First-principles data

Crystal; System; Functional; Remark; ⁶⁷Zn quadrupole coupling constant (C_Q) [MHz]
a-InGaZnO (In:Ga:Zn = 1:1:4); Zn atom (bonded to 4 O at 1.92 to 1.97 Å), defect-free quenched configuration #2; LAK on r2SCAN geometries; "such values missed their lab check; a learned potential made the glass"; -14.9
a-InGaZnO (In:Ga:Zn = 5:1:6); "Zn atom (bonded to 5 O; to 4 O without the defect; 2.45 Å from the defect) at interstitial H (charge -1; as a hydroxyl; nearest metals Zn at 2.4 Å, Zn at 2.5 Å, Zn at 2.5 Å, Ga at 2.7 Å and In at 2.8 Å)"; HSE06 on r2SCAN geometries; "such values missed their lab check; a learned potential made the glass; it may ionize in a larger cell; metals trap two of the electrons, and in HSE06 such forms are almost never as stable as charge +1; includes a lasting rearrangement of the glass"; 6.2